{"formula": "clean Si(001)-(2×1) surface", "case": "band of the Si-Si stretch of Si bonded to two Cl and two Si (mixed with the symmetric Si-Cl stretch of Cl bonded to Si; the higher in wavenumber of 2 such; one mode per cell) at the reacting site after the step SiCl2(g) → SiCl2* (at the two atoms of one dimer (bare Si and bare Si)), 2.4 nm² cell", "xc": "r2SCAN+rVV10", "remark": "not checked against measurements; this method's intensities are noisy on Si and Ge, and weak ones by twofold or more; the product may have lower forms", "IIR per cell (E ⊥ surface) [km/mol]": 69}
{"formula": "OH-terminated α-cristobalite SiO2(101) with 4.9 single Si-OH groups per nm²", "case": "band of the antisymmetric C-H stretch of CH3 bonded to N (the higher in wavenumber of 2 such; one mode per cell) at the reacting site after the step O-Hf(C5H5)(NMe2)2* → O-HfH(C5H5)(NMe2)* + MeN=CH2 (earlier: HfCp(NMe2)3 binds at O-H and loses NMe2 as HNMe2), 1.6 nm² cell", "xc": "DFT (PBEsol)", "remark": "not checked against measurements; the product may have lower forms; rough, from few k-points", "absolute IR intensity A per cell (E ∥ surface, both directions summed) [km/mol]": 9.3}